In replacing C (InC) in silicon carbodiimide nitride (Si2CN4) (Aea2) was studied in DD-RSH-CAM, where its shortest In–N bond length, q = +3 equals 2.12 Å, its displacement of In from the lattice site in charge state +3 equals 2.30 Å, its shortest In–N bond length, q = +2 equals 2.03 Å, its displacement of In from the lattice site in charge state +2 equals 1.92 Å, its shortest In–N bond length, q = +1 equals 1.92 Å and its displacement of In from the lattice site in charge state +1 equals 1.49 Å.